Computed values

Formula	Space group	Case	Functional	Result
PtSi4P4	P1, triclinic	Ge replacing Si (site 4 of 4), 1 in 16	r2SCAN meta-GGA	lattice constant a 5.113 Å; lattice constant b 5.942 Å; lattice constant c 6.166 Å; mean distance from the doped site to its 4 nearest neighbours 2.373 Å; change in volume per atom 0.581 %
Ag2GaBO4	I-4, tetragonal	-	r2SCAN meta-GGA	lattice constant a 4.894 Å; lattice constant c 7.508 Å
SrH4O2Cl2	C2/c, monoclinic	Br replacing Cl, 1 in 8	r2SCAN+D3(BJ)	lattice constant a 11.69 Å; lattice constant b 6.393 Å; lattice constant c 6.677 Å; mean distance from the doped site to its 2 nearest neighbours 2.288 Å; change in volume per atom 1.272 %
AuBiAs	P2_13, cubic	-	r2SCAN meta-GGA	lattice constant a 6.610 Å
SiO2	P212121	Be substituting for Si (site 2 of 2), 6.25% Be	r2SCAN meta-GGA	lattice constant a 6.950 Å; lattice constant b 6.966 Å; lattice constant c 7.165 Å; mean distance from the doped site to its 4 nearest neighbours 1.587 Å; change in volume per atom 0.798 %
ScVP2O8	C2/m, monoclinic	-	r2SCAN meta-GGA	lattice constant a 7.890 Å; lattice constant b 5.276 Å; lattice constant c 6.477 Å
MgZrTa2O8	P2, monoclinic	N replacing O (site 2 of 4), 1 in 16	HSE06 hybrid DFT	lattice constant a 4.802 Å; lattice constant b 5.724 Å; lattice constant c 5.116 Å; mean distance from the doped site to its 3 nearest neighbours 2.112 Å; change in volume per atom 0.993 %
VFe4AlSi2	R-3m, rhombohedral	Zr replacing vanadium, 1 in 4	r2SCAN meta-GGA	lattice constant a 3.953 Å; lattice constant c 19.43 Å; mean distance from the doped site to its 8 nearest neighbours 2.488 Å; change in volume per atom 2.591 %
kagome potassium vanadium antimonide	-	In replacing Sb (3-fold site), 1 in 15	r2SCAN meta-GGA	lattice constant a 5.442 Å; lattice constant c 9.237 Å; mean distance from the doped site to its 3 nearest neighbours 2.858 Å; change in volume per atom -0.304 %
CuAl2-type iron digermanide	-	Pd replacing Ge, 1 in 16	r2SCAN meta-GGA	lattice constant a 5.952 Å; lattice constant c 4.880 Å; mean distance from the doped site to its 15 nearest neighbours 2.887 Å; change in volume per atom 0.344 %
Sc2Cu2Zn3	C2/m	Al substituting for Zn (12-fold site), 1 in 12	r2SCAN meta-GGA	lattice constant a 9.096 Å; lattice constant b 4.124 Å; lattice constant c 6.349 Å; mean distance from the doped site to its 12 nearest neighbours 2.817 Å; change in volume per atom 0.447 %
Ba2SrZn2Ga2	R-3m, rhombohedral	-	r2SCAN meta-GGA	lattice constant a 4.511 Å; lattice constant c 40.40 Å
Fe2Pd5	P-1, triclinic	Mn replacing Fe, 1 in 8	r2SCAN meta-GGA	lattice constant a 4.660 Å; lattice constant b 6.564 Å; lattice constant c 7.107 Å; mean distance from the doped site to its 12 nearest neighbours 2.742 Å; change in volume per atom 0.484 %
elpasolite Cs2NaErCl6	-	Sc replacing Er, 1 in 4	DFT (PBEsol)	lattice constant a 10.58 Å; mean distance from the doped site to its 6 nearest neighbours 2.480 Å; change in volume per atom -1.368 %
RuAl2	I4/mmm, tetragonal	Ag replacing Ru, 1 in 16	r2SCAN meta-GGA	lattice constant a 3.138 Å; lattice constant c 8.435 Å; mean distance from the doped site to its 14 nearest neighbours 2.835 Å; change in volume per atom 0.948 %
monoclinic gadolinium oxide	C2/m, monoclinic	Lu replacing Gd (site 1 of 3), 1 in 12	DFT (PBEsol)	lattice constant a 13.93 Å; lattice constant b 3.532 Å; lattice constant c 8.666 Å; mean distance from the doped site to its 7 nearest neighbours 2.346 Å; change in volume per atom -0.923 %
GeSi2C3	Cm	Sb substituting for Si (3-fold site), 1 in 12	r2SCAN meta-GGA	lattice constant a 10.56 Å; lattice constant b 3.160 Å; lattice constant c 4.641 Å; mean distance from the doped site to its 3 nearest neighbours 2.148 Å; change in volume per atom 2.469 %
C49 titanium disilicide	Cmcm, orthorhombic	Pt replacing Si (12-fold site), 1 in 20	r2SCAN meta-GGA	lattice constant a 3.558 Å; lattice constant b 13.50 Å; lattice constant c 3.592 Å; mean distance from the doped site to its 12 nearest neighbours 2.795 Å; change in volume per atom 1.347 %
Nb2MoSe4Te2	P3m1, trigonal	-	rVV10	lattice constant a 3.536 Å; lattice constant c 20.58 Å
HfNbCoSi2	C2/m, monoclinic	-	r2SCAN meta-GGA	lattice constant a 9.624 Å; lattice constant b 3.817 Å; lattice constant c 9.189 Å
Ga3AlP2As2	Amm2	Si substituting for As, 1 in 8	r2SCAN meta-GGA	lattice constant a 3.906 Å; lattice constant b 7.877 Å; lattice constant c 11.19 Å; mean distance from the doped site to its 4 nearest neighbours 2.404 Å; change in volume per atom -0.051 %
Ge7C5	Cm, monoclinic	Mn replacing Ge (site 5 of 7), 1 in 21	r2SCAN meta-GGA	lattice constant a 12.25 Å; lattice constant b 3.095 Å; lattice constant c 9.659 Å; mean distance from the doped site to its 2 nearest neighbours 1.997 Å; change in volume per atom 0.473 %
Sr3Zn2Sn2	C2/m, monoclinic	-	r2SCAN meta-GGA	lattice constant a 6.712 Å; lattice constant b 19.29 Å; lattice constant c 4.597 Å
BeIn2SiN4	I-42m	-	HSE06 hybrid DFT	lattice constant a 4.486 Å; lattice constant c 9.208 Å; density 5.784 g/cm³; mean distance to the nearest neighbour 1.873 Å; mean distance from Si to its 4 nearest neighbours 1.775 Å
HfW3Mo4N8	Pm	C substituting for N (site 5 of 8), 6.25% C	r2SCAN meta-GGA	lattice constant a 5.049 Å; lattice constant b 2.883 Å; lattice constant c 11.37 Å; mean distance from the doped site to its 6 nearest neighbours 2.181 Å; change in volume per atom 0.465 %
In4GaNAs4	I-4, tetragonal	-	r2SCAN meta-GGA	lattice constant a 9.126 Å; lattice constant c 5.810 Å
HfZrGe2	R-3m	-	r2SCAN meta-GGA	lattice constant a 3.854 Å; lattice constant c 18.82 Å
Ba2InSbSe5	P2_1, monoclinic	-	DFT (PBEsol)	lattice constant a 4.279 Å; lattice constant b 12.98 Å; lattice constant c 9.680 Å; β of the conventional cell 102.7 °
melilite-type Ba2MgGe2O7	-	B replacing Ge, 1 in 4	r2SCAN meta-GGA	lattice constant a 8.282 Å; lattice constant c 5.494 Å; mean distance from the doped site to its 4 nearest neighbours 1.481 Å; change in volume per atom -3.676 %
Ca2Rh	Fm-3m, cubic	Pt replacing Rh, 1 in 16	r2SCAN meta-GGA	lattice constant a 6.884 Å; mean distance from the doped site to its 8 nearest neighbours 3.010 Å; change in volume per atom 0.213 %
WMo3Se6Te2	Imm2, orthorhombic	-	r2SCAN+rVV10	lattice constant a 3.361 Å; lattice constant b 26.93 Å; lattice constant c 5.820 Å
Ba3SiCl2	Immm	-	r2SCAN meta-GGA	lattice constant a 4.802 Å; lattice constant b 6.560 Å; lattice constant c 13.89 Å; density 3.879 g/cm³; mean distance to the nearest neighbour 3.260 Å; shortest distance between two atoms 3.238 Å